Calculations on B1 ScN with DFT-LDA yield an electronic density of states near the Fermi level (within about 0.2 eV) of 0.035 states/eV per atom.
With r2SCAN+D3(BJ), we obtain for CO<sub>2</sub> in Pa-3, No. 205 (0.5 GPa) an electron effective mass m* of 0.71 m_0.
Calculations on rhombohedral Ga4AlInN6 (gallium aluminum indium nitride) in R3, rhombohedral with DFT (PBEsol) yield a bulk modulus B of 179 GPa.
With r2SCAN meta-GGA, we obtain for InFeRuV in F-43m, No. 216 (remark: doubtful: a missing or small moment may come from starting with too little spin, or none) a density ρ of 9.591 g cm⁻³, a ⟨d<sub>NN</sub>⟩ of 2.628 Å, a unit-cell edge length a of 6.068 Å and a mean V-site bond distance (CN = 8) of 2.628 Å.
With DFT (PBEsol), we obtain for CdPb<sub>3</sub>SSe<sub>3</sub> in P4mm, No. 99 (ε<sub>biax</sub> = -1% in the (001) plane) an average volume per atom of 25.8 A^3/atom.
Calculations on VBiSe<sub>4</sub> in C2/m, No. 12 with BEEF-vdW (remark: doubtful: it includes the strain energy of another functional's geometry) yield an E<sub>f</sub> of -0.34 eV atom⁻¹.
With HSE12s+SOC, we obtain for Bi<sub>3</sub>Sb<sub>2</sub>Se in Immm, No. 71 an electronic density of states near the Fermi level (within about 0.2 eV) of 0.431 states/eV per atom.
Calculations on Pt<sub>5</sub>Mo<sub>3</sub> in Pmm2, No. 25 with optB88-vdW yield an electronic density of states near the Fermi level (within about 0.2 eV) of 0.890 states/eV per atom.
Calculations on Sn<sub>2</sub>ZrS<sub>2</sub>Se<sub>4</sub> in Cm, No. 8 (1 GPa) with optPBE-vdW yield a calculated minimum direct band gap of 0.523 eV.
With PET-OMat-S (machine-learned potential), we obtain for Ni<sub>2</sub>MnAs in P4/mmm, No. 123 (ε<sub>biax</sub> = -0.8% in the (001) plane) an average volume per atom of 12.0 A^3/atom.
Calculations on tetragonal LuPt5As (lutetium platinum arsenide) in P4/mmm, tetragonal with HSE06 hybrid DFT (remark: doubtful: it includes the strain energy of another functional's geometry) yield an E<sub>f</sub> of -0.94 eV atom⁻¹.
Calculations on ZnAg<sub>2</sub>IrSc<sub>4</sub> in R-3m, No. 166 with DFT (PBEsol) yield an E<sub>f</sub> of -0.52 eV atom⁻¹.